Computed values

In$_{6}$YLa (P4/mmm)
functional: GGA-PBEsol
electrical resistivity of a square nanowire 8 nm wide at 300 K: 30.7 micro-ohm cm

ordered PbSe$_{0.5}$S$_{0.5}$ (R-3m)
functional: r2SCAN+rVV10
ρ$_{calc}$: 7.91 g/cc
E$_{hull}$ (compound itself excluded from the hull): 4 meV per atom
crystal binding energy relative to isolated atoms: 3.66 eV per atom